Computed values

Ta substituting for Ti in TiNiAl5 (space group R3m) (1 in 4) was studied in GGA-PBEsol, where its substitution energy equals 0.2 eV.
A neutral B monovacancy in Co6Sc2B (space group Fm-3m) (36 atoms per supercell) was studied in HSE, where its mean density of states in a window of roughly ±0.4 eV centred on EF equals 0.373 states/eV per atom, its spin polarization near EF equals -53.57 %, its total magnetic moment per cell equals 27.6 μ_B and its largest local spin magnetic moment μ_spin equals 1.575 μ_B.
Within GGA-PBEsol, a Mg dopant on a Cu site in CuBaN (space group P4_2/mmc) (1-in-8 replacement) is found to have a mean density of states in a window of roughly ±0.4 eV centred on EF of 0.278 states/eV per atom.
A Cr dopant on a Mn site in Rh5MnSc2B2 (space group P4/mbm) (1-in-4 replacement) was studied in PET-OMat-S (machine-learned potential) (remark: not the ground state), where its substitution energy equals 0.6 eV.
Ag6Y2Ca (space group P6/mmm) was studied in r²SCAN+SOC (remark: doubtful: it includes the strain energy of another functional's geometry), where its formation enthalpy equals -0.3 eV per atom.
A neutral Si vacancy (site 5 of 9) in SnGe4Si9 (space group R3m) (42-atom cell) was studied in r²SCAN+rVV10, where its mean density of states in a window of roughly ±0.4 eV centred on EF equals 0.135 states/eV per atom.
NaCrSi2O6 (space group C2/c) was studied in GGA-PBEsol, where its computed largest gap near EF equals 1.722 eV and its computed energy gap between occupied and unoccupied states equals 1.722 eV.
The (110) surface of TiNi4Al5 (space group P4/mmm) (6.0 Å film) was studied in GGA-PBEsol, where its mean density of states in a window of roughly ±0.2 eV centred on EF equals 0.664 states/eV per atom.
Within HSE, Mo6NbTi (space group Amm2) is found to have a mean density of states in a window of roughly ±0.4 eV centred on EF of 0.534 states/eV per atom.
Within r²SCAN, the (100) surface of AlAg2Co3 (space group C2/m) (12.2 Å thick layer) (remark: doubtful: it includes the strain energy of another functional's geometry) is found to have a specific surface energy of 1.7 J/m².
A K dopant on a W site (5-fold site) in α-W2La2O9 (1-in-4 replacement) was studied in r²SCAN, where its total magnetic moment per cell equals 5 μ_B and its largest local spin magnetic moment μ_spin equals 1.084 μ_B.
In6NSb2PAs2 (space group Cm) was studied in HSE, where its computed electronic band gap equals 0.0 eV.
Ga2AlFe9 (space group P-3m1) was studied in mBEEF, where its magnetic moment equals 1.8 μ_B/atom.
Within HSE12, a sheet of Sn2TaSSe5 (space group Cm) (layer count 2) is found to have a mean density of states in a window of roughly ±0.2 eV centred on EF of 0.138 states/eV per atom.
Zr6Hf2ON (space group Fm-3m) was studied in MACE-MPA-0 (machine-learned potential), where its formation enthalpy equals -0.9 eV per atom.
The (10-10) surface of In3PAs2 (space group P-3m1) (13.7 Å film) was studied in HSE (remark: doubtful: it includes the strain energy of another functional's geometry), where its specific surface energy equals 0.7 J/m².
A Pb dopant on an Al site (10-fold site) in Al3NiRh2TiHf2 (space group Amm2) (1-in-9 replacement) was studied in GGA-PBEsol, where its mean density of states in a window of roughly ±0.4 eV centred on EF equals 0.484 states/eV per atom.
Within TM, a P dopant on an O site in Sn3La5O (space group P6_3/mcm) (1-in-4 replacement) (remark: doubtful: it includes the strain energy of another functional's geometry) is found to have a substitution energy of 3.0 eV.
Within MACE-MPA-0 (machine-learned potential), an Y dopant on a Sr site in AlSr2BaO4F (space group I4/mcm) (1-in-8 replacement) is found to have a substitution energy of -0.3 eV.
The (101) surface of PtFeHf4 (space group P4/mcc) (4.2 Å thick layer) was studied in GGA-PBEsol, where its work function equals 3.8 eV.
The (100) surface of Ni2HfGe2 (space group P4/nmm) (7.5 Å film) was studied in r²SCAN+rVV10, where its work function equals 4.4 eV.
Within HSE, a S dopant on an As site in In4N2AsSb (space group Pmm2) (1-in-4 replacement) is found to have a mean density of states in a window of roughly ±0.4 eV centred on EF of 0.192 states/eV per atom.
Within GGA-PBEsol, ordered Mg0.75Zn0.25O (space group Pm) is found to have a density of 3.534 g/cm³, a ⟨dNN⟩ of 1.970 Å, a unit-cell edge length a of 5.608 Å, a unit cell dimension b of 3.254 Å, a length of lattice vector c of 10.58 Å and a lattice parameter β (conventional cell) of 100.0 deg.
The (11-20) surface of Ag2PdY3 (space group P-3m1) (5.0 Å thick layer) was studied in GGA-PBEsol, where its work function equals 3.2 eV.
Within GGA-PBEsol, a vanadium dopant on a Ti site in Ta2TiCr2C5 (space group R3m) (1-in-4 replacement) (remark: not the ground state; doubtful: two programs disagree under PBEsol) is found to have a total magnetic moment per cell of 7.468 μ_B.
Within LDA+U, a F dopant on an O site (next to 2 Cr, 1 Sc and 1 Zn) in CrZnScO4 (space group Imma) (1-in-16 replacement) (remark: doubtful) is found to have a total magnetic moment per cell of 0.015 μ_B and a largest local spin magnetic moment μ_spin of 3.129 μ_B.
Within HSE, the (100) surface of ordered SrSe0.8Te0.2 (space group I4/m) (19.9 Å thick layer) is found to have an electron affinity (EA) of 2.1 eV.
A neutral He interstitial defect in hexagonal close-packed Ba (36 atoms per supercell) was studied in r²SCAN, where its maximum host-atom displacement equals 0.132 Å.
The (100) surface of BaI4 (space group P-1) (11.5 Å thick layer) was studied in optB88-vdW, where its valence band maximum below the vacuum level equals 5.9 eV.
Within rVV10, a Co dopant on a Mo site in molybdenite (MoS2) (space group P6_3/mmc) (1-in-8 replacement) (remark: doubtful) is found to have a substitution energy of 3.6 eV.
Within r²SCAN, a neutral Ni monovacancy (site 3 of 3) in Ni3Ca2P4 (space group P-4m2) (vs. pure elements, 36 atoms/cell) is found to have an energy of formation of 1.2 eV.
Within GGA-PBEsol, AlGa5N3Sb3 (space group Cm) is found to have an atomic volume of 18 Å3/atom.